formula & system & theory & remark & mean polar displacement of Zr along a [Å] & mean polar displacement of Zr along b [Å] & mean polar displacement of Zr along c [Å] \\
\hline
perovskite SrZrO₃/BaZrO₃ (111) superlattice & period of 3 + 1 cation planes, relaxed to zero stress, space group P21, axes apc ≤ bpc ≤ cpc & DFT-PBEsol & not checked against measurements & 0.000 & 0.005 & 0.005 \\